According to HSE06, Au3Ba6AsP2 (space group Immm, orthorhombic) has a computed band gap of 1.00 eV.